low-density a-InGaZnO4 (ρ = 5.24 g/cm³), O atom (bonded to 1 In, 1 Ga and 2 Zn; 3.82 Å from the defect) at an O vacancy holding two H (charge +2; as one H on metal and a hydroxyl; the missing O was bonded to 1 In, 1 Ga and 1 Zn; nearest metals Ga at 1.6 Å, Zn at 2.0 Å, Zn at 3.0 Å, In at 3.0 Å and In at 3.6 Å)
functional: HSE06 on r2SCAN geometries
remark: such values missed their lab check; a learned potential made the glass
¹⁷O NMR quadrupolar coupling parameter C_Q: 2.51 MHz